Calculated properties

Na₂NiSnO₄ [#10], point defect Va(Na)⁰ (site 2 of 2), calculated in a cell of 32 atoms / r2SCAN / total spin magnetic moment of the cell: 7 μB / largest on-site spin moment: 1.613 μB
Na₄Ag₂ICl₅ [#12] / MACE-MPA-0 (machine-learned potential) / compression modulus: 24 GPa
Zr2Si2TeSe [P4mm], As substituting for Si, 1 in 8 / HSE06 / DOS within ~0.4 eV of E_F: 0.207 states/eV per atom
AgC₄N₃ [#46], point defect Au(Ag), 1 out of 6 / vdW-DF-cx (remark: doubtful: it includes the strain energy of another functional's geometry) / substitution energy: 0.74 eV